DFT results

r2SCAN meta-GGA run on tetragonal Mg₂PtRhCu₄ [I4/mmm] finished: electronic DOS in a window of about ±0.4 eV centered on the Fermi energy = 0.323 states/eV per atom, maximum zone-centre vibrational frequency of the computational cell = 332.9 cm-1, MgRhCu₂–MgPtCu₂ mixing energy (P4/mmm endmembers as reference) = -0.973 meV per atom
DFT-LDA run on trigonal Ca₂CoO₃ [P3̄m1] finished: net magnetization = 0.5 μB per atom
r2SCAN meta-GGA run on tetragonal SSe₂ [P4₁2₁2] finished: maximum zone-centre vibrational frequency of the computational cell = 263.5 cm-1
HSE06 hybrid DFT run on tetragonal AgIn₂AsS₂ [I4̄m2], at 2 GPa finished: unit-cell parameter a = 4.130 Å, lattice parameter c = 17.73 Å, theoretical density = 5.232 g/cm³, avg. NN distance rNN = 2.517 Å, shortest S–neighbor distance in the first coordination shell = 2.494 Å, longest center-to-vertex distance in the S coordination polyhedron = 2.543 Å
r2SCAN meta-GGA run on rhombohedral SrIn₂SnO₆ [R3̄] finished: heat of formation = -2.1 eV per atom
SevenNet-l3i5+D3(BJ) (machine-learned potential) run on 2H-YCuO₂ [P6₃/mmc] finished: heat of formation = -2.4 eV per atom
DFT (PBEsol) run on Sc3RuAl3Sn2 [P-62m] finished: atomic volume = 19 A^3/atom
SevenNet-l3i5 (machine-learned potential) run on orthorhombic TiTe [Pnma] finished: heat of formation = -0.7 eV per atom
DFT (PBEsol) run on rhombohedral MgScS₂ [R3̄m] finished: electron-phonon resistivity at 300 K = 29 μΩ·cm
mBJ run on tetragonal LiAgAl₂Se₄ [I4̄] finished: reciprocal of the direction-averaged inverse hole effective mass = 1.786 m_e
r2SCAN meta-GGA run on cubic CdRhNiHg [F4̄3m], on the lattice of CdRhNiIn finished: electronic DOS in a window of about ±0.2 eV centered on the Fermi energy = 0.291 states/eV per atom, mean carrier speed at the Fermi energy = 6.122 10⁵ m/s, max. atomic spin moment ms = 0.000 μ_B
HSE06 hybrid DFT run on trigonal V₂Fe [P3̄m1], at 2.5 GPa (remark: without LO-TO splitting) finished: maximum zone-center phonon frequency (no LO-TO splitting) = 332 cm-1
r2SCAN meta-GGA run on rhombohedral CsK₂Cu₃As₂ [R3̄m], at 4 GPa finished: atomic volume = 23 A^3/atom
HSEsol run on orthorhombic Ga₃AlBi₃N [Pmm2] finished: calculated bandgap energy = 0.0 eV
r2SCAN meta-GGA run on tetragonal ScRhGa₅ [P4/mmm] finished: theoretical density = 7.016 g/cm³, avg. NN distance rNN = 2.611 Å, unit-cell parameter a = 4.207 Å, lattice parameter c = 6.639 Å, mean distance d_avg of the 8 nearest atoms from the Rh site = 2.507 Å
PET-OMat-S (machine-learned potential) run on monoclinic Li₂YBiTe₄ [P2/m] finished: lowest ω_opt(Γ) (< 0 if imaginary) = 33.18 cm-1